Calculations on ReTi2 (P-3m1) with GGA-PBEsol yield an E_form of -0.31 eV/atom.

Calculations on RuW3 (Pm-3n) with WC yield an average DOS within approximately ±0.2 eV of the Fermi level of 1.056 states/eV per atom.

Calculations on Ag4MgP2 (P42/mnm) with HSE yield an average DOS within approximately ±0.4 eV of the Fermi level of 0.074 states/eV per atom.

With PET-OMAD-S (machine-learned potential), we obtain for MgCd2S2Te (Imm2) a bulk modulus K of 50 GPa.

Calculations on Cd6TeS4Se (Cm) with r²SCAN yield a mean atomic volume of 27.4 Å3/atom.

With r²SCAN, we obtain for In2Se (R-3m) (remark: without LO-TO splitting) a highest Γ-point phonon frequency of 144 1/cm.

With MS0, we obtain for Pd2Ge (I4/mmm) an average DOS within approximately ±0.2 eV of the Fermi level of 0.299 states/eV per atom, an average Fermi velocity of 8.959 10⁵ m/s and a relative energy vs. the P-62m polymorph of 86.11 meV atom⁻¹.

Calculations on HgRb2Se (Fm-3m) with r²SCAN yield a m_e* of 0.38 m₀.

With GGA-PBEsol, we obtain for Co2CsP2 (I4/mmm) an E_form of -0.65 eV/atom.

Calculations on Pb4Se2STe (Cm) (+1% strain applied along the [001] axis) with GFN1-xTB (tight binding) yield a mean atomic volume of 26.2 Å3/atom.

Calculations on Al2InPAs2 (P3m1) with r²SCAN (remark: without LO-TO splitting) yield a highest Γ-point phonon frequency of 422 1/cm.

Calculations on KBSiS4 (I-4) with SevenNet-l3i5 (machine-learned potential) yield an E_form of -0.66 eV/atom.

Calculations on ilmenite-type ZnGeO3 (+3% (11-20) biaxial strain) with HSE yield a calculated band-gap energy of 4.08 eV.

With GGA-PBEsol, we obtain for Hf3NbCN3 (Amm2) an average DOS within approximately ±0.2 eV of the Fermi level of 0.312 states/eV per atom.

With DD-r2SCANH, we obtain for AlInN2 (P3m1) (-1.6% strain applied along the [1-100] axis) a calculated smallest direct gap of 2.336 eV. Measurements on Al0.5In0.5N (alloy, wurtzite, P63mc) find an optical gap of 2.56 eV (film, sputtered on sapphire, degenerate n-type 10^20-10^21 cm-3, Burstein-Moss shifted).

Calculations on CsBrF2 (Pnnm) (+1.5% biaxial strain in the (010) plane) with G0W0+BSE yield a binding energy of the lowest zero-momentum exciton of 3.922 eV, a lowest bright exciton energy of 6.153 eV and a RI at 589 nm (incl. excitons) of 1.510.

With r²SCAN, we obtain for NbTl2FrSeS3 (Cm) an average S nearest-neighbor distance of 2.278 Å and an average Se nearest-neighbor distance of 2.438 Å.

With GGA-PBEsol, we obtain for Ru2MnSb (R-3m) a ρ_calc of 10.75 g/cm³, a mean nearest-neighbor separation of 2.654 Å, an a-axis lattice constant of 4.358 Å, a cell parameter along the c axis of 10.67 Å and an average nearest-neighbor distance at the 8-coordinate Sb site of 2.669 Å.

With r2SCAN+D3(BJ), we obtain for BiAs3S2Te4 (R3m) (in the unit cell of BiSb3S2Te4) (remark: without LO-TO splitting) a highest Γ-point phonon frequency of 224 1/cm.

With r²SCAN, we obtain for GaAl5PAs5 (P3m1) (-1.2% biaxial strain in the (0001) plane) an ε_s of 10.4.

With GGA-PBEsol, we obtain for ZnPtSr (P63/mmc) (in the unit cell of BaPtZn) an intraband plasma frequency ω_p (isotropic average) of 4.886 eV, an intraband plasma frequency ω_p (E ∥ ab) of 5.295 eV, a bare c-axis plasma frequency ω_p,c of 3.942 eV, a bulk resistivity × MFP, directional mean of 16.91 10⁻¹⁶ Ω m², a ρλ perpendicular to the c-axis of 14.73 10⁻¹⁶ Ω m² and a ρλ along the c-axis of 24.06 10⁻¹⁶ Ω m².

Calculations on PdAu2Mg6 (P-3m1) with r²SCAN yield a ρ_calc of 6.558 g/cm³, a mean nearest-neighbor separation of 2.713 Å, an a-axis lattice constant of 4.674 Å, a cell parameter along the c axis of 8.647 Å and an average nearest-neighbor distance at the 14-coordinate Au site of 3.051 Å.

With LAK, we obtain for ScHfAl4 (F-43m) an average DOS within approximately ±0.2 eV of the Fermi level of 0.294 states/eV per atom.

With HSE, we obtain for Ga3As2Sb (Pmn21) (in the unit cell of Al3As2Sb) a calculated smallest direct gap of 0.545 eV.